Computed values

Crystal	Symmetry	Case	Functional	Calculated smallest direct gap [eV]
cubic perovskite CsPbBr$_3$	-	+4.5% shear, axes [110] and [001]	WC	1.391
KMgAs	P4/nmm	-	GW (G₀W₀@PBE)	1.887
Sn2HfSiO8	Cmm2	-	HSEsol	3.680
SnCdO$_2$	P4mm, no. 99	lattice fixed to that of SnGeO$_2$	mBJ	1.781